Compound; System; Theory; Remark; Ground-state Bader charge of Y [e]; Final-state Bader charge of Y, including the core-hole charge [e]
bixbyite-phase Y2O3 (111) surface after fluorination (3.1 × 10¹⁴ bridging F atoms/cm²); "surface Y atom (bonded to 4 O and 2 F, and to Cl of the adsorbate; 0.9 Å below the adsorbate-free surface's top heavy atom) beside reacted SiMe3Cl (split into C3H9Si (on O) and Cl (on Y)), at a coverage of 0.52/nm²"; r2SCAN on r2SCAN+rVV10 geometries; other products may be lower; 2.24; 2.55